Computed values

When lanthanum scandate (P3m1, No. 156) is calculated with DFT (PBEsol), the low-frequency dielectric constant is 23.7. In experiments on LaScO3 (Pnma), the static permittivity is 30 (298 K).

When KTP-type TiRbPO5 (at 10 gigapascals) is calculated with DFT (PBEsol), the low-frequency dielectric constant is 17.2. In experiments on TiRbPO5 (orthorhombic, Pna21) at ambient pressure, the static permittivity is 13 (single crystal, effective value).

When BeCdHgTe3 (Cm) is calculated with DFT (PBEsol) (remark: doubtful), the low-frequency dielectric constant is 14.6.

We ran r2SCAN+D3(BJ) on CsScH2P2O8 (P21/c) (+1.5% uniaxial strain along [100]) and found that its low-frequency dielectric constant is 7.7.

When BeCd2S2Se (Imm2, No. 44) is calculated with DFT (PBEsol), the low-frequency dielectric constant is 9.7.

We ran DFT (PBEsol) on In2CN2O2 (P6_3/mmc, No. 194) and found that its low-frequency dielectric constant is 19.4.

When Al5AsSb4 (I-4, No. 82) is calculated with DFT (PBEsol), the low-frequency dielectric constant is 13.1.

We ran GAM on Sc2TlRbSe4 (P-6m2, No. 187) and found that its low-frequency dielectric constant is 26.9.

We ran DFT (PBEsol) on GaAlSc3N5 (Imm2, No. 44) (remark: doubtful) and found that its low-frequency dielectric constant is 86.1.

We ran DFT (PBEsol) on Sc3InN4 (Pm-3m) (-1% biaxial strain in the (001) plane) (remark: doubtful) and found that its low-frequency dielectric constant is 67.0.

When Sn2RbCsO3 (R-3m, No. 166) is calculated with DFT (PBEsol) (remark: doubtful), the low-frequency dielectric constant is 10.5.

When CuLi3I4 (Amm2, No. 38) is calculated with DFT (PBEsol), the low-frequency dielectric constant is 5.5.